DFT (r2SCAN) predicts that Na2CoH5 (P4/mmm) has an energy of formation of -0.23 eV/atom.